DFT results

HSE06 gives a substitutional titanium impurity at the aluminum site (Ti_Al) in 2H-AlN (neutral charge state with 1 unpaired electron) a smallest eigenvalue of the on-site force-constant matrix of Ti of 15.5 eV/Å², an on-site force constant of Ti along the intermediate principal axis of 21.1 eV/Å² and an on-site spring constant k_max of titanium in the direction of greatest stiffness of 21.1 eV/Å².